First-principles data

At the PBEsol ΔSCF on r2SCAN+rVV10 geometries level, a surface O atom (bonded to H and Al, and to Mo of the adsorbate; 0.5 Å below the adsorbate-free surface's top heavy atom) beside intact adsorbed MoCl5 on OH-terminated amorphous Al2O3 (7.2 OH nm⁻²) (coverage 0.90 per nm²) (remark: its lab check passed, but had no case like this; one small patch, and a learned potential made the glass; the surface is metastable, as it has a lower form) shows a core-level O 1s binding energy (from the vacuum level of the adsorbate-free surface, calibrated to one measured line) of 537.28 eV and a core-level O 1s binding-energy shift (relative to the substrate's own line) of 1.24 eV. According to PBEsol ΔSCF on r2SCAN+rVV10 geometries, a surface O atom (bonded to 2 Hf, and to Zr of the adsorbate; 0.1 Å below the adsorbate-free surface's top heavy atom) beside reacted Zr(NMe2)4 (turned into C8H26N4Zr (with H2 from the slab, on O)) on hydroxylated m-HfO2(001) at a bridging OH coverage of 7.6 nm⁻² (coverage 0.95 per nm²) (remark: its lab check passed, but had no case like this; other products may be lower) has a core-level O 1s binding energy (from the vacuum level of the adsorbate-free surface, calibrated to one measured line) of 535.46 eV and a core-level O 1s binding-energy shift (relative to the substrate's own line) of 0.05 eV. At the RPBE ΔSCF on r2SCAN+rVV10 geometries level, an O atom (bonded to C and Ge) of intact adsorbed Ge(OMe)4 on uncovered (111) face of copper (coverage 1.14 per nm²) (remark: its lab check passed, but had no case like this; at best metastable, as a reacted form is lower; the hole is probably overscreened in this small cell) shows a core-level O 1s binding energy (from the Fermi level, calibrated to one measured line) of 531.07 eV. At the r2SCAN ΔSCF on r2SCAN+rVV10 geometries level, an O atom (in C10H10O3Y; bonded to 2 O) of the adsorbed product of the step O-Y(C5H5)2* + O3 → O-Y(C5H5)(C5H5O3)* (earlier: YCp3 binds at O-H and loses Cp as CpH) on (101) surface of α-cristobalite SiO2 with a single-silanol density of 4.9 nm⁻² (coverage 0.61 per nm²) (remark: its lab check passed, but had no case like this; the product may have lower forms; less sure, as electrons probably drifted into a level that the hole pulls down) shows a core-level O 1s binding energy (from the vacuum level of the adsorbate-free surface, calibrated to one measured line) of 539.90 eV, a core-level O 1s binding-energy shift (relative to the substrate's own line) of 1.93 eV and a final-state (screening) part of the O 1s shift (relative to the substrate's own line) of -0.73 eV. At the HSE06 ΔSCF on r2SCAN+rVV10 geometries level, a surface O atom (bonded to H and 3 La, and to Hf of the adsorbate; donating an H bond to O; 0.1 Å below the adsorbate-free surface's top heavy atom) beside the adsorbed product of the step O-Hf(NMe2)3* + H2O → O-Hf(NMe2)2(OH)* + HNMe2 (earlier: Hf(NMe2)4 binds at O-H and loses NMe2 as HNMe2) on hydroxylated hexagonal La2O3(0001), with 10.0 OH per nm² (coverage 0.83 per nm²) (remark: its lab check passed, but had no case like this; one of several forms of this termination; the surface is metastable, as it has a lower form; the product may have lower forms; a little less sure, as it converged slowly) shows a core-level O 1s binding energy (from the vacuum level of the adsorbate-free surface, calibrated to one measured line) of 534.20 eV. At the PBEsol ΔSCF on r2SCAN+rVV10 geometries level, an O atom (in a molecule with no bond to the surface; bonded to C; accepting 2 H bonds from O) of intact adsorbed benzaldehyde on Si(100)-(2×1) with every dimer capped by one OH and one H, the OH groups aligned on one side of the row (coverage 0.85 per nm²) (remark: its lab check passed, but had no case like this; the surface is metastable, as it has a lower form; at best metastable, as a reacted form is lower; less sure, as electrons probably drifted into a level that the hole pulls down) shows a core-level O 1s binding energy (from the vacuum level of the adsorbate-free surface, calibrated to one measured line) of 537.33 eV. According to LAK ΔSCF on r2SCAN geometries, an added O atom (bonded to 6 Ti at 2.22 to 2.25 Å; 3.5 Å into the electrode from the electrode's outer plane that the polarization points towards) at O on N's site (3.5 Å into the electrode from the electrode's outer plane that the polarization points towards) in a stack of TiN(111)/orthorhombic Hf0.5Zr0.5O2/TiN(111) stack with 5.6 additional O atoms per nm² (remark: atoms' shifts narrowly missed their lab check; one small model of the interface; the oxide has a head-to-head domain wall) has a core-level O 1s binding energy (from the Fermi level, calibrated to one measured line) of 531.26 eV. According to RPBE ΔSCF on r2SCAN+rVV10 geometries, an O atom (in C12H10Co2O6; bonded to C; one of 5 alike) of reacted dicobalt hexacarbonyl tert-butylacetylene (rearranged) on p(2×1)-O/Mo(110) (0.5 ML, threefold hollow) (coverage 0.55 per nm²) (remark: its lab check passed, but had no case like this; other products may be lower) has a core-level O 1s binding energy (from the Fermi level, calibrated to one measured line) of 532.40 eV. According to r2SCAN ΔSCF on r2SCAN+rVV10 geometries, a surface O atom (bonded to Zn, and to Sn of the adsorbate; accepting an H bond from O; 0.5 Å above the adsorbate-free surface's top heavy atom) beside the adsorbed product of the step O-Sn(NMe2)3* + H2O → O-Sn(NMe2)2(OH)* + HNMe2 (earlier: Sn(NMe2)4 binds at O-H and loses NMe2 as HNMe2) on (0001) face of wurtzite-structure ZnO after hydroxylation, carrying 5.6 OH bridges per nm² (coverage 0.92 per nm²) (remark: its lab check passed, but had no case like this; the slab has an unscreened polarization field; the slab's own field lowers the top's lines by roughly 0.2 eV against the substrate's; the product may have lower forms) has a core-level O 1s binding energy (from the vacuum level of the adsorbate-free surface, calibrated to one measured line) of 532.20 eV, a core-level O 1s binding-energy shift (relative to the substrate's own line) of -1.08 eV and an initial-state part of the O 1s shift (relative to the substrate's own line) of -1.15 eV. At the r2SCAN ΔSCF on r2SCAN+rVV10 geometries level, a surface O atom (bonded to 2 Ti, and to Zr of the adsorbate; 1.3 Å below the adsorbate-free surface's top heavy atom; one of 2 alike) beside the adsorbed product of the step O-H* + Zr(NMe2)4 → O-Zr(NMe2)3* + HNMe2 on hydroxylated anatase TiO2(001), with 4.7 terminal OH per nm² (coverage 0.78 per nm²) (remark: its lab check passed, but had no case like this; the real surface's full reconstruction is left out; the product may have lower forms) shows a core-level O 1s binding energy (from the vacuum level of the adsorbate-free surface, calibrated to one measured line) of 535.46 eV, a core-level O 1s binding-energy shift (relative to the substrate's own line) of -0.20 eV, an initial-state part of the O 1s shift (relative to the substrate's own line) of -0.30 eV and a final-state (screening) part of the O 1s shift (relative to the substrate's own line) of 0.10 eV. According to PBEsol ΔSCF on r2SCAN+rVV10 geometries, a surface O atom (bonded to H and 2 Zr, and to Hf of the adsorbate; level with the adsorbate-free surface's top heavy atom) beside the adsorbed product of the step O-H* + Hf(NMe2)4 → O-Hf(NMe2)3* + HNMe2 on hydroxylated m-ZrO2(001) at a bridging OH coverage of 7.5 nm⁻² (coverage 0.93 per nm²) (remark: its lab check passed, but had no case like this; the product may have lower forms) has a core-level O 1s binding energy (from the vacuum level of the adsorbate-free surface, calibrated to one measured line) of 536.90 eV and a core-level O 1s binding-energy shift (relative to the substrate's own line) of 1.77 eV. According to HSE06 ΔSCF on r2SCAN+rVV10 geometries, a surface O atom (bonded to In, and to Zr of the adsorbate; 0.6 Å above the adsorbate-free surface's top heavy atom) beside the adsorbed product of the step O-H* + ZrCp(NMe2)3 → O-Zr(C5H5)(NMe2)2* + HNMe2 on bixbyite-phase In2O3(111) after hydroxylation, with 3.4 OH/nm² in bridging positions (coverage 0.56 per nm²) (remark: its lab check passed, but had no case like this; the product may have lower forms) has a core-level O 1s binding energy (from the vacuum level of the adsorbate-free surface, calibrated to one measured line) of 534.09 eV and a core-level O 1s binding-energy shift (relative to the substrate's own line) of 0.26 eV. At the r2SCAN ΔSCF on r2SCAN+rVV10 geometries level, an O atom (in ClMoO2; bonded to Mo; one of 2 alike) of the adsorbed product of the step Ge-H* + MoO2Cl2 → Ge-MoO2Cl* + HCl on Ge(111), with one H on each top Ge atom (coverage 0.80 per nm²) (remark: its lab check passed, but had no case like this; the product may have lower forms; less sure, as electrons probably drifted into a level that the hole pulls down) shows a core-level O 1s binding energy (from the vacuum level of the adsorbate-free surface, calibrated to one measured line) of 535.22 eV. At the HSE06 ΔSCF on r2SCAN+rVV10 geometries level, a surface O atom (bonded to 2 Ga, and to Si of the adsorbate; 0.1 Å above the adsorbate-free surface's top heavy atom) beside reacted trisilylamine (split into H8NSi3 (on Ga and O) and H (on Ga)) on pristine β-Ga2O3(010) (coverage 0.73 per nm²) (remark: its lab check passed, but had no case like this; the surface is metastable, as it has a lower form; other products may be lower) shows a core-level O 1s binding energy (from the vacuum level of the adsorbate-free surface, calibrated to one measured line) of 537.58 eV and a core-level O 1s binding-energy shift (relative to the substrate's own line) of 1.29 eV. At the PBEsol ΔSCF on r2SCAN+rVV10 geometries level, an O atom (bonded to C; O-C 1.16 Å) of intact adsorbed dicobalt hexacarbonyl tert-butylacetylene on pristine β-Si3N4(0001) (coverage 0.67 per nm²) (remark: its lab check passed, but had no case like this; the surface is metastable, as it has a lower form; partly dissociated, with a bond stretched by over 18%; at best metastable, as a reacted form is lower; a bond of the surface opens) shows a core-level O 1s binding energy (from the vacuum level of the adsorbate-free surface, calibrated to one measured line) of 537.68 eV.